Relaxed structures from a DFT study of interstitial O near the interface of amorphous HfO2 on amorphous SiO2

They can include metastable forms and reference structures, such as a clean host or a free molecule. Learned potentials proposed many of the starting structures, and made any amorphous part.

A periodic cell (Hf40O150Si35), relaxed in r2SCAN:
225
Lattice="11 0 0 0 11 0 0 0 24.3671" pbc="T T T"
O 7.016 3.648 0.046
Si 8.024 2.356 0.116
Hf 7.963 7.381 0.129
Hf 3.211 10.742 0.248
O 0.76 8.611 0.523
O 1.1 3.31 0.584
O 7.076 1.207 0.839
Hf 4.285 7.59 0.911
O 9.32 2.811 1.017
Hf 10.524 4.694 1.121
O 6.197 8.075 1.242
O 8.643 5.76 1.304
Hf 10.75 10.218 1.281
O 1.475 0.256 1.365
O 9.006 8.682 1.456
Hf 7.35 10.126 1.526
O 3.452 9.311 1.834
O 3.914 0.876 1.853
O 9.12 0.204 2.029
Hf 2.193 2.165 2.078
O 0.496 5.986 2.332
O 4.151 3.331 2.359
Hf 5.653 1.944 2.547
O 3.333 6.732 2.461
O 5.874 10.851 2.85
O 7.386 2.955 2.869
Hf 7.735 4.951 2.988
O 0.173 9.121 3.031
O 0.26 1.8 3.082
Hf 9.287 1.973 3.138
O 9.746 4.195 3.194
Hf 1.602 7.644 3.286
O 1.799 3.765 3.358
O 5.812 5.467 3.375
O 7.664 9.324 3.407
Hf 3.786 4.976 3.523
Hf 3.68 10.511 3.487
Hf 9.361 8.312 3.625
O 2.587 1.136 3.971
O 8.192 6.668 4.022
Hf 0.265 5.09 4.354
O 2.759 8.842 4.416
O 8.294 0.698 4.462
O 5.445 1.764 4.521
O 2.154 6.075 4.616
O 10.901 7.134 4.615
Hf 6.706 10.302 4.866
Hf 1.138 2.138 5.033
O 4.718 10.287 5.135
O 7.438 4.463 5.225
O 9.918 2.509 5.287
O 3.864 4.01 5.299
Hf 6.564 6.392 5.399
O 6.198 8.349 5.36
O 0.273 0.331 5.611
O 4.551 6.391 5.607
O 9.299 8.954 5.573
O 1.221 4.015 5.793
O 10.002 5.314 6.06
Hf 4.195 8.452 6.096
Hf 9.246 0.558 6.248
Hf 4.51 2.312 6.185
Hf 8.749 3.772 6.504
O 2.504 1.839 6.625
Hf 2.742 5.312 6.558
Hf 9.871 7.295 6.638
O 7.394 10.755 6.741
O 2.935 9.889 6.938
O 7.836 6.731 7.012
Hf 1.017 10.21 7.052
O 0.588 8.255 7.254
O 4.945 0.722 7.383
O 8.421 1.961 7.411
O 5.894 3.077 7.483
O 3.137 7.147 7.464
O 1.123 5.649 7.853
O 5.063 8.896 7.864
O 10.144 10.59 7.867
O 3.36 3.914 8.037
O 0.117 2.951 8.057
Hf 6.747 1.02 8.296
O 8.713 4.488 8.407
O 5.613 5.932 8.483
Hf 1.94 2.355 8.612
O 1.644 0.309 8.656
Hf 3.807 10.611 8.685
O 9.729 6.868 8.854
Hf 1.699 7.403 8.908
Hf 10.726 4.628 9.047
Hf 7.717 6.252 9.082
Hf 5.131 4.095 9.151
Hf 4.784 7.687 9.425
O 3.087 8.903 9.516
O 8.211 0.152 9.626
O 5.72 10.732 9.609
O 3.621 1.586 9.688
O 6.88 7.95 9.692
O 6.351 2.433 9.905
O 0.453 8.842 9.888
Hf 10.193 10.553 9.861
O 3.23 6.408 10.102
O 1.254 3.563 10.326
O 0.694 6.052 10.281
O 6.739 4.918 10.452
O 9.604 3.768 10.745
Hf 7.129 9.732 10.713
O 0.003 0.98 10.917
O 4.011 3.958 10.951
Hf 10.426 7.526 11
O 9.166 9.176 10.952
Hf 7.637 3.311 11.126
O 8.666 6.412 11.261
O 5.104 8.697 11.298
Hf 4.285 1.967 11.539
Hf 2.366 5.27 11.541
Hf 10.941 2.686 11.831
O 4.201 0.071 12
O 7.252 10.845 12.324
O 0.983 7.105 12.362
Si 4.337 9.547 12.448
O 2.513 2.116 12.492
O 8.771 2.083 12.463
O 6.297 2.304 12.544
Si 8.307 6.802 12.794
O 7.254 8.023 12.832
O 0.829 4.391 12.866
O 2.921 8.949 12.957
Si 7.491 1.232 13.061
O 3.463 5.951 13.109
O 9.739 7.457 13.271
O 7.843 5.57 13.721
Si 0.3 7.187 13.825
O 5.295 9.571 13.769
O 1.466 10.951 13.778
Si 1.831 1.517 13.854
O 0.398 2.3 13.901
Si 6.387 8.482 14.165
Si 2.043 9.508 14.201
Si 4.362 6.016 14.435
Si 0.25 4.239 14.465
O 5.606 7.104 14.537
O 7.596 0.902 14.635
O 9.621 3.971 14.552
O 4.958 4.502 14.63
O 0.813 8.522 14.556
O 0.34 5.903 14.748
O 2.86 1.792 15.05
Si 8.361 4.808 15.094
O 7.469 9.212 15.158
O 2.983 9.631 15.49
O 7.193 3.867 15.71
Si 7.947 10.707 15.674
O 3.558 6.346 15.829
O 0.85 3.832 15.927
Si 5.589 3.836 15.972
O 9.515 10.84 16.101
O 8.774 5.891 16.232
O 5.062 2.328 16.257
Si 3.528 1.869 16.522
O 0.547 1.351 16.878
Si 3.451 9.917 16.988
O 7.189 0.013 17.052
O 5.023 9.648 17.147
Si 1.073 2.88 17.2
O 5.03 4.684 17.245
O 3.34 0.487 17.31
Si 4.232 6.104 17.29
Si 10.208 0.576 17.383
O 2.678 2.91 17.423
O 5.409 7.149 17.636
Si 8.948 5.78 17.848
O 2.607 8.987 17.985
Si 6.246 10.179 18.036
O 9.299 1.713 18.12
O 8.919 4.232 18.262
O 3.115 6.375 18.433
O 10.26 6.554 18.379
O 10.51 10.487 18.545
O 0.328 3.328 18.572
O 7.713 6.399 18.624
O 6.972 8.885 18.684
Si 6.474 7.356 18.821
Si 9.762 3.047 18.925
Si 2.657 7.806 19.087
O 5.915 0.164 19.27
O 1.208 7.624 19.703
Si 10.666 7.218 19.802
Si 9.895 10.175 20.018
O 9.834 8.568 20.154
O 8.417 10.792 20.192
O 5.887 6.983 20.276
O 3.668 8.314 20.261
Si 6.96 0.426 20.48
O 9.511 2.942 20.529
O 7.094 2.014 20.704
O 10.419 6.164 21.02
O 10.845 10.87 21.141
Si 4.678 7.482 21.224
Si 8.225 2.834 21.519
O 3.815 6.241 21.79
O 6.342 10.776 21.803
O 7.64 4.285 21.922
O 5.359 8.403 22.384
O 0.933 7.546 22.521
Si 0.333 0.293 22.616
O 0.862 1.845 22.624
Si 10.575 6.595 22.588
O 5.103 4.179 22.73
O 2.489 4.08 22.796
O 8.514 2.063 22.941
Si 3.776 5.091 22.945
Si 6.07 9.744 22.98
O 1.653 10.267 22.966
Si 6.607 4.601 23.143
O 9.316 7.449 23.086
Si 1.833 2.795 23.541
Si 1.548 8.637 23.502
O 10.745 5.376 23.648
O 6.703 6.131 23.58
O 3.127 8.565 23.837
O 7.421 9.407 23.829
O 10.326 10.929 23.797
O 5.1 10.431 24.074
O 2.943 1.798 24.173
O 3.85 5.864 24.354

A periodic cell (Hf80O301Si70, charge +1, net moment 1 μB), relaxed in HSE06:
451
Lattice="11 11 0 -11 11 0 0 0 24.3671" pbc="T T T"
O -3.981 14.676 0.052
O 7.029 14.67 0.1
Hf -2.967 18.363 0.102
Hf -2.988 7.357 0.164
Hf 3.356 10.795 0.225
Si -3.024 13.358 0.151
Si 8.029 13.392 0.213
Hf -7.766 10.745 0.272
O 0.82 19.623 0.466
O 1.152 3.295 0.553
O 0.827 8.809 0.614
O 1.209 14.285 0.554
Hf -6.684 7.604 0.895
Hf 4.341 7.609 0.913
O -3.99 12.234 0.893
O 7.105 12.265 0.984
O -1.708 13.794 1.038
O -1.665 2.846 1.1
Hf -0.416 15.622 1.11
Hf -0.399 4.684 1.154
O -4.781 8.021 1.233
O 6.263 8.047 1.205
Hf -0.21 21.221 1.196
O -9.495 11.279 1.325
O 1.717 11.3 1.309
O -2.004 8.7 1.421
Hf -0.133 10.499 1.426
O -2.285 16.8 1.378
O -1.953 19.719 1.383
O -2.293 5.832 1.512
Hf -3.731 10.073 1.489
Hf 7.308 10.117 1.484
O -7.628 9.27 1.876
O 3.513 9.323 1.876
O -7.075 11.854 1.889
O 4.044 11.949 1.864
O -1.999 11.144 1.983
O 9.176 11.18 1.994
Hf 2.288 13.158 2.049
Hf -8.751 13.186 2.078
O 0.613 5.992 2.279
O 0.616 16.882 2.281
O -6.748 14.311 2.408
O 3.415 6.732 2.473
O 4.19 14.419 2.531
O 3.448 17.709 2.48
Hf -5.332 12.896 2.653
Hf 5.697 12.998 2.705
O -5.204 10.756 2.904
O 5.875 10.843 2.928
O 0.142 12.359 2.869
O -3.635 13.973 2.913
O 0.216 20.084 2.937
O 0.194 9.187 3.014
O 7.45 14.027 3.019
O 0.321 1.839 3.089
Hf -1.695 1.925 3.114
Hf -1.77 12.889 3.085
Hf -3.167 15.938 3.052
O 1.938 3.877 3.228
Hf 1.639 7.701 3.21
O -1.223 15.131 3.172
Hf 1.637 18.609 3.228
O -1.124 4.176 3.255
Hf -3.057 4.995 3.262
O -3.458 9.156 3.333
O 7.597 9.21 3.291
Hf -1.654 8.319 3.417
O 1.473 14.461 3.379
Hf -1.643 19.293 3.429
Hf -7.332 10.464 3.511
Hf 3.751 10.518 3.486
O -5.09 16.467 3.497
Hf 3.836 4.963 3.559
O -4.981 5.519 3.663
Hf 4.042 16.123 3.692
O 2.569 12.076 3.902
O -8.431 12.086 3.962
O -2.717 17.65 4.154
Hf 0.451 5.064 4.295
Hf 0.347 15.987 4.294
O -2.622 6.706 4.362
O -0.054 7.154 4.415
O -2.841 11.608 4.36
O 8.242 11.608 4.359
O -0.104 18.1 4.438
O -8.271 8.768 4.474
O 2.765 8.838 4.452
O -5.622 12.66 4.613
O 5.383 12.733 4.626
O 2.179 16.973 4.572
O 2.215 6.083 4.653
Hf -4.356 10.129 4.84
Hf 6.689 10.16 4.831
Hf 1.119 13.002 4.968
Hf 1.104 1.937 5.072
O -1.016 13.342 5.127
O -1.012 2.314 5.237
O -6.349 10.186 5.213
O 4.696 10.235 5.207
O -1.681 9.121 5.325
O -7.055 14.922 5.325
O 3.856 14.897 5.311
O -3.425 15.413 5.32
O -1.739 20.026 5.345
O 6.141 8.236 5.35
Hf -4.456 17.273 5.428
O -3.31 4.472 5.468
O -4.863 8.198 5.46
O 4.529 6.329 5.622
O 0.294 11.193 5.647
O 4.489 17.298 5.567
O 1.32 3.872 5.72
Hf -4.438 6.259 5.721
O -10.71 11.165 5.749
O 1.245 14.89 5.796
O -0.757 5.329 6.025
O -0.878 16.273 5.972
Hf -6.89 8.378 6.134
Hf 4.131 8.408 6.087
Hf -1.782 11.333 6.053
Hf 9.186 11.402 6.123
Hf -1.143 7.325 6.215
Hf -6.526 13.189 6.301
Hf 4.441 13.225 6.325
Hf -1.187 18.269 6.263
Hf -2.023 14.631 6.475
Hf -1.863 3.663 6.59
Hf 2.811 5.195 6.571
O 2.417 12.657 6.605
Hf 2.723 16.162 6.562
O -3.674 10.62 6.69
O 7.294 10.717 6.683
O -8.528 12.662 6.659
O -3.047 17.688 6.992
O -2.913 6.818 7.08
O -2.605 12.817 7.136
O 0.444 19.028 7.139
O 0.485 8.08 7.151
Hf 0.875 10.124 7.179
O 8.373 12.893 7.192
O 2.813 9.726 7.319
Hf 0.799 21.058 7.311
O -8.244 9.725 7.376
O 3.128 18.028 7.415
O 3.192 7.052 7.476
O -6.093 11.564 7.539
O 4.875 11.601 7.535
O -5.03 13.841 7.571
O 5.897 13.922 7.577
O 5.131 8.813 7.841
O 9.778 10.338 7.787
O -1.128 10.351 7.759
O -5.932 8.743 7.896
O 3.415 14.707 7.927
O 0.061 3.098 7.992
O 3.465 3.724 7.955
O 0.047 14.008 8.047
O 1.235 16.517 7.997
O 1.304 5.528 8.059
O -5.145 5.806 8.075
Hf -4.184 11.909 8.214
Hf 6.748 12.03 8.235
O 5.717 5.716 8.322
O -2.163 15.278 8.379
Hf 1.861 2.263 8.53
O -2.159 4.284 8.501
Hf 1.848 13.258 8.505
O 0.991 11.414 8.704
O -10.126 11.503 8.725
Hf 1.654 7.441 8.797
Hf 1.692 18.411 8.79
Hf 4.009 10.393 8.945
Hf -3.226 16.996 8.935
Hf -3.185 6.057 8.96
Hf -6.96 10.349 8.951
Hf 4.952 7.453 9.211
Hf -5.788 14.849 9.196
Hf 5.111 15.035 9.223
Hf -0.182 15.621 9.193
O -1.229 17.514 9.185
Hf -0.149 4.642 9.267
O -1.175 6.505 9.305
Hf -6.073 7.393 9.359
O -7.637 12.304 9.522
O 3.369 12.319 9.518
O 0.432 19.949 9.546
O 3.199 8.494 9.632
O -4.885 10.409 9.574
O 6.073 10.497 9.579
O -2.552 12.048 9.638
O 6.95 7.645 9.721
O -7.797 8.497 9.67
O 0.436 8.926 9.658
Hf -0.833 10.771 9.739
O 8.435 12.144 9.662
O 3.512 5.823 9.819
O -4.044 7.608 9.835
Hf 10.066 10.831 9.753
O 3.793 16.814 9.909
O 5.98 13.245 10.028
O -5.006 13.134 10.078
O -4.125 4.657 10.181
O -4.031 15.509 10.161
O 1.351 3.506 10.335
O 1.405 14.573 10.294
O 1.06 17.273 10.456
O 1.084 6.239 10.58
O 9.07 9.279 10.641
Hf -2.969 13.812 10.618
Hf 7.957 13.936 10.581
O -1.909 9.28 10.7
Hf -0.615 18.667 10.845
O -1.169 3.694 10.897
O 4.191 6.127 10.917
O -1.159 14.708 10.866
Hf -0.584 7.666 10.96
Hf -3.921 9.365 11.01
Hf 7.048 9.378 10.963
O -7.025 14.696 10.961
O 3.997 14.674 11.009
O -0.17 11.978 11.101
O -0.161 0.839 11.215
O 5.144 8.456 11.232
O -5.862 8.365 11.306
O -7.078 10.624 11.277
O 3.84 10.63 11.276
Hf -6.811 12.704 11.423
Hf 4.17 12.704 11.414
Hf 2.594 16.101 11.435
Hf 2.436 4.969 11.682
O -2.089 17.638 11.804
Hf 0.203 2.568 11.92
Hf 0.292 13.667 11.907
O -2.025 6.648 11.96
O 7.347 10.89 12.147
Si -6.816 9.331 12.214
Si 4.182 9.354 12.199
O -3.709 10.893 12.195
O 2.365 12.916 12.386
O -8.633 12.996 12.375
O 7.875 13.426 12.436
O -3.115 13.404 12.488
O 0.338 18.797 12.533
O 0.377 7.881 12.634
O 7.212 8.183 12.934
O -5.567 12.614 12.931
O 5.448 12.579 12.882
O 0.947 4.333 13.009
O -3.744 8.22 13.014
O -8.106 8.723 12.969
O 2.953 8.699 13.021
Si 7.004 12.184 13.033
O 0.984 15.399 13.009
O 3.485 16.923 13.002
Si -4.015 12.189 13.096
Si -2.656 18.019 13.245
O 3.259 5.801 13.291
Si -2.605 7.08 13.379
O 5.212 9.759 13.414
O -5.814 9.743 13.452
O 0.32 1.927 13.818
O 0.301 12.944 13.782
O 1.835 10.81 13.92
O -8.98 10.908 13.942
Si 1.801 12.395 13.857
Si -9.145 12.478 13.868
Si 6.141 8.649 14.124
O -3.348 16.818 14.065
Si 0.021 18.608 14.09
O -3.277 5.885 14.221
Si 0.057 7.606 14.178
Si -4.845 8.682 14.179
O -1.589 18.749 14.223
O -1.388 4.123 14.301
O -1.541 7.836 14.346
Si -8.747 9.383 14.32
O -5.647 7.319 14.44
O 5.297 7.308 14.376
Si 2.291 9.354 14.37
O -1.361 15.238 14.414
Si 4.313 17.054 14.377
Si 0.187 4.549 14.489
Si 4.266 6.038 14.517
Si 0.242 15.617 14.485
O -3.579 11.905 14.622
O 7.428 11.9 14.56
O 5.062 15.627 14.597
O 0.374 6.125 14.694
O -5.961 15.625 14.726
O 0.437 17.198 14.731
O 0.872 19.748 14.838
O -8.202 13.197 14.934
O 1.015 8.599 14.996
O 2.78 13.005 14.959
Si -2.611 4.759 15.18
Si -2.666 15.846 15.179
O 7.055 9.348 15.261
O -3.945 9.385 15.324
O -7.696 9.286 15.531
O 3.369 9.421 15.568
Si 7.633 10.826 15.722
O 3.452 17.284 15.746
O -3.798 3.819 15.766
Si -3.284 10.835 15.774
O -3.786 14.826 15.787
O 0.74 14.904 15.847
O 0.702 3.882 15.854
O 3.555 6.354 15.947
Si 5.587 14.918 15.961
Si -5.396 14.882 16.056
O -1.714 10.888 16.215
O 9.168 10.913 16.25
O 4.958 13.454 16.242
O -6.055 13.418 16.324
O -1.843 5.407 16.439
Si -7.613 12.992 16.424
Si 3.433 12.967 16.431
O -2.132 16.739 16.418
O 0.275 1.446 16.848
O 0.37 12.425 16.842
O -7.947 11.502 16.909
Si -7.633 9.936 17.002
O 6.753 11.235 17.002
Si 0.883 2.938 17.149
Si 3.391 9.932 17.096
O -4.022 11.253 17.138
O 3.24 11.523 17.096
Si 0.942 13.942 17.126
O 5.037 15.811 17.213
Si 4.155 17.18 17.208
Si 4.36 6.196 17.347
O -5.919 15.736 17.346
O 2.482 2.906 17.412
Si -0.934 11.642 17.434
Si 9.979 11.664 17.441
O 2.542 13.934 17.372
O 5.624 7.196 17.478
O -5.759 7.338 17.509
O -6.153 9.868 17.531
O 4.808 9.648 17.754
Si -2.087 5.705 17.998
O -8.566 9.081 17.992
O 2.375 9.093 18.026
Si -2.023 16.78 18.019
O -3.438 6.506 18.14
Si -4.806 10.34 18.188
Si 6.174 10.331 18.183
O -1.799 12.789 18.203
O 9.13 12.808 18.247
O 3.034 17.445 18.344
O 0.146 3.458 18.499
O -0.861 6.573 18.549
O 3.319 6.582 18.515
O 0.224 14.425 18.498
O -0.648 17.502 18.455
Si -4.585 7.476 18.609
O -4.015 8.986 18.586
O 7.106 9.069 18.573
O -0.576 10.583 18.611
O 10.364 10.569 18.566
O -2.217 15.304 18.614
Si 6.57 7.549 18.736
O -3.164 17.614 18.731
O -2.296 4.336 18.814
Si -1.275 14.085 19.026
Si 2.625 18.866 19.049
Si -1.327 3.091 19.087
Si 2.633 7.928 19.131
O -5.071 11.204 19.507
O 5.991 11.269 19.462
O 1.229 7.524 19.729
O 1.246 18.652 19.792
Si -0.323 7.237 19.906
Si -0.285 18.222 19.853
O -5.056 7.048 20.1
O 5.844 7.265 20.146
Si -1.093 10.227 20.11
Si 9.903 10.183 20.069
O -7.29 8.341 20.167
O -1.122 19.576 20.175
O -1.08 8.624 20.256
O 3.562 8.48 20.355
O -2.587 10.767 20.381
O 8.444 10.767 20.437
O -1.365 13.886 20.642
O -1.338 2.845 20.7
Si -4 11.489 20.665
Si 7.025 11.492 20.664
O -3.824 13.078 20.761
O 7.198 13.074 20.836
O -0.527 6.197 21.134
Si -6.241 7.524 21.093
O -0.529 17.157 21.058
O -0.04 21.87 21.097
Si 4.663 7.616 21.18
O -0.12 10.925 21.207
Si -2.68 13.85 21.592
Si -2.649 2.839 21.658
O 3.902 6.299 21.731
O 3.953 17.27 21.71
O -3.199 4.305 22.033
O 6.318 10.916 21.982
O -4.65 10.96 22.031
O -3.236 15.313 21.973
O -5.575 8.48 22.236
O 5.373 8.481 22.375
O 1.045 18.479 22.539
O 0.997 1.844 22.586
Si -10.558 11.305 22.563
Si 0.436 11.368 22.648
O 1.01 12.898 22.578
Si -0.334 17.564 22.615
Si -0.36 6.643 22.681
O 0.992 7.589 22.661
O -5.828 15.232 22.666
O 5.197 15.206 22.692
O 2.578 4.106 22.795
O 2.594 15.131 22.768
Si 3.852 5.148 22.887
O -9.262 10.263 22.93
Si 3.884 16.141 22.879
Si -4.903 9.735 23.013
Si 6.146 9.742 23.035
O 1.742 10.326 22.97
O -2.486 13.046 23.006
O 8.561 13.052 23.077
Si -4.334 15.621 23.131
O -1.565 18.441 23.122
Si -4.319 4.609 23.172
O -1.623 7.485 23.155
Si 1.931 2.806 23.524
Si 1.976 13.826 23.501
Si 1.624 19.634 23.46
O -4.238 6.136 23.593
Si 1.587 8.74 23.586
O -4.231 17.15 23.553
O -0.232 5.403 23.72
O 10.417 10.954 23.728
O -0.208 16.329 23.66
O -7.804 8.594 23.822
O -3.547 9.347 23.818
O 7.532 9.369 23.786
O 3.183 8.652 23.883
O -0.514 11.101 23.895
O 3.108 12.836 24.112
O -5.825 10.275 24.245
O -7.971 12.808 24.185
O 3.92 5.926 24.294
O 5.317 10.338 24.308
O 3.928 16.917 24.288
